{"formula": "Y2ZrAs3", "sg": "I4/mmm", "case": "(110) surface, 5.6 Å film", "xc": "DFT-HSE06", "calculated energy gap [eV]": 0.00}
{"formula": "Pd6 Sb2 Sn1", "sg": "P-62m", "xc": "DFT (LDA)", "remark": "doubtful", "D(E) averaged from about 0.4 eV below to about 0.4 eV above EF [states/eV per atom]": 0.374}